First-principles data

Ca4Cl3FAt4 in #121 by r2SCAN+rVV10+SOC -> formation enthalpy -2.2 eV per atom